TiNb2C2 (C2/c) by r²SCAN -> electrons per atom (filled shells, Ti 3d) 2.8, band centre from the Fermi level (filled shells, Ti 3d) -2.63 eV, electrons per atom (filled shells, Nb 4d) 4.0, band centre from the Fermi level (filled shells, Nb 4d) -3.11 eV, electrons per atom (filled shells, C 2p) 3.3, band centre from the Fermi level (filled shells, C 2p) -4.04 eV
ThMgIr2H6 (R-3m) by r²SCAN -> volume 9.6 Å³ per atom